DFT results

| Crystal | System | Method | Remark | Result |
|---|---|---|---|---|
| trimethyl(pyrrolidino)silane adsorbed on TiN(111), with a full layer of O in the places of the next N | coverage 1.08 per nm², intact | vdW-DF2 | an idealized termination; a bond of the surface opens | shortest bond from adsorbate N to surface Ti 2.15 Å |
| HNMe2 adsorbed on bare C54-TiSi2(001) | coverage 0.64 per nm², intact | r2SCAN+rVV10 | the thin slab distorts; the surface is metastable, as it has a lower form | shortest bond from adsorbate N to surface Ti 2.29 Å; largest change in C-N bond length on adsorption 0.025 Å |